First-principles data

- single oxygen vacancy flanked by 2 N that substitute for 2 O, near the interface of amorphous SiO2 on amorphous InGaZnO4, at a depth of 1.3 Å in amorphous InGaZnO4 from interface 1: HSE06 (remark: one site in one model; this method missed its lab check) isotropic hyperfine coupling constant A_iso of the 14N nucleus with the most spin density, charge state +4 13.6 MHz